[HSE06 at r²SCAN's lattice] hexagonal gallium nitride, vacancy-Si pair (Va_{Ga}–Si_{Ga}), defect charge -1, C1 point symmetry (remark: the defect has a further local mode, which wasn't calculated): shortest Si–N bond length at the defect = 1.692 Å